crystal & symmetry & system & functional & remark & result \\
\hline
chalcopyrite ZnSiAs2 & I-42d & - & an optimally tuned hybrid (PBE-based, with a spin-orbit correction) & - & calculated lowest direct band gap minus fundamental band gap from the optimally tuned hybrid 0.00 eV \\
rhombohedral perovskite BiAlO$_3$ & - & - & DFT (r2SCAN) & - & highest principal lattice thermal conductivity (LTC) at 300 K from an r2SCAN phonon BTE calculation 5.09 W/m·K \\
tetragonal Cu2 Hg1 S4 Si1 & I$\bar{4}$2m & - & r2SCAN+rVV10 & - & bulk modulus B 85 GPa \\
hexagonal Cs3 O1 & P6$_3$/mcm & (11$\bar{2}$0) slab & r2SCAN+rVV10 & - & surface energy per unit area 0.10 J m⁻² \\
tetragonal Cr1 O6 Y2 & I$\bar{4}$2m & - & DFT (r2SCAN) & - & ε$_∞$ 4.05; minimum optical phonon frequency at q = 0 74 cm⁻¹; ω$_{max}$(Γ) with LO–TO splitting 1049 cm⁻¹; average polar-mode frequency ⟨ω⟩ 137 cm⁻¹ \\
La3AlO6 & Cmc21 & - & r2SCANh & without LO-TO splitting & top zone-centre optical mode 725 cm⁻¹ \\
tetragonal Hg1 Li2 O4 Si1 & I$\bar{4}$2m & - & Boltzmann equation in r2SCAN & - & wave-like tunneling fraction of the lattice thermal conductivity at 300 K from the Boltzmann transport equation with r2SCAN 7.74 %; ratio of κ$_L$ in the most conductive direction to that in the least conductive at 300 K (Boltzmann transport, r²SCAN) 1.55; minimum over directions of the r2SCAN lattice thermal conductivity (LTC) at 300 K 3.08 W/m·K; mean relative phonon linewidth at 300 K (BTE, r2SCAN) 3.25 %; BTE-calculated mean phonon thermal conductivity κ$_{ph}$ at 300 K using the r²SCAN functional 4.21 W/m·K \\
hexagonal Al4 Ru2 Th3 & P$\bar{6}$ & - & the Boltzmann equation for a metal (on r2SCAN's electron-phonon coupling, with PBEsol's spin-orbit correction) & - & r2SCAN electron mean free path at 300 K, including any spin-orbit correction 2.7 nm; ρ$_{ph}$(300 K) 109.44 uOhm cm; r2SCAN resistivity of a square wire of width 8 nm at 300 K, including any spin-orbit correction 111.2 uOhm cm; r2SCAN Drude scattering time τ of electrons at 300 K, including any SOC correction 8.7 fs; ρ$_{max}$/ρ$_{min}$ over directions (r2SCAN, SOC-corrected where applicable) 2.30; ρ$_{ph}$(300 K) along the best-conducting direction (r2SCAN, SOC-corrected where applicable) 88.84 uOhm cm \\
Ba2AgInO4 & P4/mbm & - & DFT (r2SCAN) & - & heat of formation -2.06 eV atom⁻¹ \\
monoclinic Cu1 Np1 S2 & P2$_1$/c & - & DFT (r2SCAN) & - & atomic volume 19.6 Å³/atom \\
LiVN2 & Pna21 & - & DFT (r2SCAN) & - & rigidity modulus 51 GPa; E-modulus 128 GPa \\
1T-SnSeS & - & - & r2SCAN+rVV10 & - & highest principal lattice thermal conductivity (LTC) at 300 K from an r2SCAN phonon BTE calculation 11.95 W/m·K \\
monoclinic Pt3 Si1 Sr3 & C2/m & - & r2SCAN, for the best-conducting or the mean polarisation & above a zero of ε1 at 0.36 eV that is too damped to count & lowest plasmon energy for the electric field along the most conductive direction or averaged over directions 11.73 eV \\
orthorhombic N3 Y2 Zr1 & Immm & - & DFT (r2SCAN) & - & net spin moment 0.00 Bohr magnetons per atom \\
K2Cd3GeAs4 & Cm & - & DFT (r2SCAN) & - & ρ$_{calc}$ 4.81 g/cm3; formation energy ΔE$_{cp}$ relative to the most competing phases 39 meV/atom; cohesive energy 2.40 eV atom⁻¹; density of states at the Fermi level 0.18 per eV per atom \\
Sr2GaIrO6 & C2/m & - & DFT (r2SCAN) & - & heat of formation -2.14 eV atom⁻¹ \\
orthorhombic Au2 Ga1 In1 & Pmmn & - & DFT (r2SCAN) & - & ρ$_{calc}$ 11.75 g/cm3; formation energy ΔE$_{cp}$ relative to the most competing phases 14 meV/atom; cohesive energy 3.26 eV atom⁻¹; density of states at the Fermi level 0.36 per eV per atom \\
tetragonal Cu1 Ga3 P2 Se2 & P$\bar{4}$m2 & (001) slab & DFT (r2SCAN) & - & ionisation energy 5.91 eV \\
rhombohedral In1 S6 Y3 & R3 & - & hybrid DFT (HSE06) & - & calculated band gap 2.86 eV \\
hexagonal Ba3 Ir1 & P6$_3$/mcm & (10$\bar{1}$0) slab & DFT (r2SCAN) & - & surface energy per unit area 0.21 J m⁻² \\
Tb3GaTe2 & Immm & temperature: 300, mass of: Ga, mass: 280.0 & Boltzmann equation in the hybrid HSE06, with Ga's mass set to 280 & without scattering by electrons; metallic, and in good metals electrons carry most of the heat; the lattice part leaves out scattering by electrons, so may be too high & average lattice thermal conductivity at 300 K from the Boltzmann transport equation (HSE06, mass of one element changed) 8.61 W/m·K; largest eigenvalue of the κ$_l$ tensor at 300 K (Peierls–Boltzmann equation, HSE06, mass of one species rescaled) 13.18 W/m·K; lowest directional κ$_L$ at 300 K from the HSE06 phonon Boltzmann transport equation with one element's mass modified 5.83 W/m·K; ratio of maximum to minimum directional lattice thermal conductivity at 300 K from the Boltzmann transport equation with HSE06 and a modified atomic mass for one element 2.26; directionally averaged lattice thermal conductivity of the isotopically pure crystal at 300 K from the Boltzmann transport equation using HSE06, with an altered atomic mass for one element 8.81 W/m·K; κ$_L$ along a at 300 K (HSE06 BTE, one element's mass changed) 6.82 W/m·K \\
triclinic Ni1 O18 V11 & P1 & - & DFT (r2SCAN) & - & bulk modulus B 227 GPa \\
spinel MgSc$_2$Te$_4$ & - & temperature: 300 & Boltzmann equation in PET-MAD, on a structure that the potential relaxed and DFT didn't & - & orientationally averaged κ$_{ph}$ at T = 300 K from the BTE with MLIP force constants 4.19 W/m·K; MLIP-BTE lattice thermal conductivity κ$_L$ in the best-conducting direction at 300 K 4.19 W/m·K; smallest principal value of the MLIP-based BTE lattice thermal conductivity tensor at 300 K 4.19 W/m·K; κ$_{ph}$ anisotropy ratio (max/min, 300 K, MLFF + BTE) 1.00; direction-averaged LTC in the isotopically pure limit at 300 K (MLP-based phonon BTE) 4.26 W/m·K; average fractional linewidth Γ/ω at T = 300 K from the phonon BTE with an ML potential 1.23 % \\
monoclinic Sb1 Sc4 Te4 & C2/m & - & Eliashberg theory (on r2SCAN's linear response, with PBEsol's spin-orbit correction) & - & linear specific heat coefficient γ$_{el}$ (r2SCAN, incl. any SOC correction) 7.93 mJ/(mol K²); anisotropic Eliashberg T$_c$ (r2SCAN, with any spin-orbit correction) 0.0 K; total EPC strength 0.18; superconducting critical temperature T$_c$ (isotropic Migdal–Eliashberg, r2SCAN, with any spin–orbit coupling correction) 0.0 K; λ⟨ω²⟩ (r2SCAN, with any SOC correction) 67 meV²; logarithmic moment ω$_{log}$ of the Eliashberg spectral function at the r2SCAN level, after any spin-orbit correction 15.9 meV \\
K2Zn3Se4 & Ibam & - & HSE06 with spin-orbit coupling where it matters, over all directions & - & m$_e$* 0.22 m₀ \\
Co6H & P-31m & - & r2SCAN+DMFT at 600 K with a fixed double counting & - & DMFT luminous transmittance of a 10 nm thick metallic film 22 %; paramagnetic gap from the DMFT optics calculation 0.0 eV; ∫σ$_{DMFT}$(ω)dω/∫σ$_{band}$(ω)dω for ħω below 0.5 eV 74 %; DMFT absorption coefficient at 5000 nm 48.2 per μm; reflectance at a wavelength of 5000 nm from dynamical mean-field theory 92 %; α$_{sol}$ (flat surface, DMFT) 26 % \\
rhombohedral Ba2 Pt1 & R$\bar{3}$m & - & r2SCAN with the coupling to phonons & - & r2SCAN Sommerfeld coefficient 3.70 mJ/(mol K²) \\
tetragonal F6 Hg1 Mg2 & P4$_2$/mnm & - & G0W0@r2SCAN (with r2SCAN's spin-orbit coupling added) & - & calculated direct QP gap (G₀W₀+SOC) 7.18 eV; calculated energy difference between the lowest direct and fundamental quasiparticle gaps (G₀W₀ including spin–orbit coupling) 0.48 eV \\
InNbO4 & P2/c & - & DFT (r2SCAN) & - & highest principal lattice thermal conductivity (LTC) at 300 K from an r2SCAN phonon BTE calculation 12.35 W/m·K \\
tetragonal Mg1 P2 Sn1 & I$\bar{4}$2d & - & HSEsol & - & heat of formation -0.37 eV atom⁻¹ \\
orthorhombic Se4 Sr1 Y2 & Pnma & - & DFT (r2SCAN) & - & κ$_{lat}$ along the a axis at 300 K from the phonon Boltzmann equation in r2SCAN 1.11 W/m·K; κ$_L$ along b at 300 K (r2SCAN, phonon BTE) 2.91 W/m·K; κ$_L$ along c at 300 K (r2SCAN-BTE) 1.53 W/m·K; phonon mean-free-path at a normalised accumulated thermal conductivity of 0.5 at 300 K (Peierls–Boltzmann equation, r²SCAN) 14.2 nm; isotope-pure κ$_{ph}$ at T = 300 K, averaged over directions (BTE, r2SCAN) 1.88 W/m·K; four-phonon (4ph) share of scattering among the phonons responsible for heat transport at 300 K from the Peierls–Boltzmann equation in r2SCAN 15.0 % \\
trigonal Co2 Pd1 Te6 & P$\bar{3}$1m & - & Meep, on r2SCAN+rVV10 & - & wire-grid PER at 365 nm 25.1 dB; wire-grid polarizer transmittance at 365 nm 66 % \\